Task: estimate the binary-encounter-Bethe (BEB) theory on G0W0 levels//ωB97X-D3(BJ) result for gaseous AlMe2(NEtMe) (name: (ethylmethylamido)dimethylaluminium) (remark: not checked against measurements).
Answer: kiz (Maxwellian, Te = 2 eV) 6.1e-16 m³/s, kiz (Maxwellian, Te = 3 eV) 4.7e-15 m³/s, kiz (Maxwellian, Te = 5 eV) 3e-14 m³/s and kiz (Maxwellian, Te = 10 eV) 1.5e-13 m³/s

Q: What does DD-RSH-CAM give for a manganese substitutional on gallium (Mn_Ga) in cubic AlGa₇As₈ (F4̄3m, #216) (atomically ordered alloy, substitution at the 4a Wyckoff site, 4 neighbouring As atoms, average site–As distance 2.46 Å) (remark: spin-orbit coupling matters here, and is left out; may be too deep; less sure for a partly filled d or f shell; this method missed its lab check)?
A: The (0/−) acceptor level above the valence band is 0.29 eV and the (0/−) acceptor level below the conduction band is 1.42 eV.

Task: estimate the HISS result for an O vacancy with 2 N in place of 2 O beside it near the interface of amorphous HfO2 on monolayer WS2 (depth in a-HfO₂ = 1.1 Å, relative to interface 1) (remark: one site in one model; a metastable level in HSE06; involves a charge at which two N have bonded as N2 or its anion; a nearby site is lower; a lower state of another sort isn't counted; includes a wider rearrangement of the stack; the same calculation in HSE06 missed its lab check).
Answer: trap level Et(+3/+2) measured from EV of the WS₂ monolayer 1.46 eV

Q: What does DFT-LDA give for B1 CaO with 4 substitutional Zn on the Ca sublattice per 16-formula-unit supercell (one quasirandom supercell, unstressed, monoclinic Cm, pseudocubic a ≤ b ≤ c, single domain at T = 0 K under constant strain) (remark: the same calculation in r2SCAN+rVV10 missed its lab check; functionals give different space groups; the cell is polar, so this may be a frozen ferroelectric's response)?
A: The average static dielectric constant is 31.3, the static dielectric tensor component εaa is 35.4, the b-axis static k value is 35.4 and the static permittivity εc is 23.0.